DFT results

Calculations on the lithium tin sulfide Li₂SnS₃ (#15) with r2SCAN+SOC yield a valence-band spin splitting Δv of 0.00 meV, a valence-band spin-splitting constant of 0.00 eV Å, a spin splitting of the conduction band of 0.00 meV and a coefficient α of the linear-in-k spin splitting in the conduction band of 0.00 eV Å. Calculations on C₇H₇NO₆Zn (#15) with r2SCAN+SOC yield a valence-band spin splitting Δv of 0.00 meV, a valence-band spin-splitting constant of 0.00 eV Å, a spin splitting of the conduction band of 0.00 meV and a coefficient α of the linear-in-k spin splitting in the conduction band of 0.00 eV Å. With r2SCAN+SOC, we obtain for the lithium tin selenide Li₄Sn₃Se₈ (#166) a valence-band spin splitting Δv of 0.00 meV, a valence-band spin-splitting constant of 0.00 eV Å, a spin splitting of the conduction band of 0.00 meV and a coefficient α of the linear-in-k spin splitting in the conduction band of 0.00 eV Å. With r2SCAN+SOC, we obtain for Ba₂GeBi₂ (#14) a valence-band spin splitting Δv of 0.00 meV, a valence-band spin-splitting constant of 0.00 eV Å, a spin splitting of the conduction band of 0.00 meV and a coefficient α of the linear-in-k spin splitting in the conduction band of 0.00 eV Å. With r2SCAN+SOC, we obtain for C18H34Ge4S2 (P-1) a valence-band spin splitting Δv of 0.00 meV, a valence-band spin-splitting constant of 0.00 eV Å, a spin splitting of the conduction band of 0.00 meV and a coefficient α of the linear-in-k spin splitting in the conduction band of 0.00 eV Å. Calculations on Rb₃TaBr₂F₆ (#12) with r2SCAN+SOC yield a valence-band spin splitting Δv of 0.00 meV, a valence-band spin-splitting constant of 0.00 eV Å, a conduction-band spin-orbit splitting ΔSO of 0.47 eV, a spin splitting of the conduction band of 0.00 meV and a coefficient α of the linear-in-k spin splitting in the conduction band of 0.00 eV Å. Calculations on TlInAt₂ (#166) with r2SCAN+SOC yield a valence-band spin splitting Δv of 0.00 meV, a valence-band spin-splitting constant of 0.00 eV Å, a spin splitting of the conduction band of 0.00 meV and a coefficient α of the linear-in-k spin splitting in the conduction band of 0.00 eV Å. With r2SCAN+SOC, we obtain for Ba4NiO6 (R-3c) a valence-band spin splitting Δv of 0.00 meV, a valence-band spin-splitting constant of 0.00 eV Å, a spin splitting of the conduction band of 0.00 meV and a coefficient α of the linear-in-k spin splitting in the conduction band of 0.00 eV Å.